When monoclinic ScY2NaS4 (C2/m) is calculated with DFT (PBE), the volume is 20.5 Å³/atom.

We ran PET-OMat-S (machine-learned potential) on Li2BaGa2 (I4/mmm) and found that its energy of formation is -0.29 eV/atom.

When a (11-20)-oriented rhombohedral ordered CdS0.5Se0.5 surface (R3m) (4.3 Å film) is calculated with WC (remark: doubtful: it includes the strain energy of another functional's geometry), the surface energy is 0.29 J/m2.

When Mg2SnSiO6 (R3) is calculated with DFT (PBE) (remark: doubtful), the hole mass (harmonic mean over directions) is 2.117 m_e.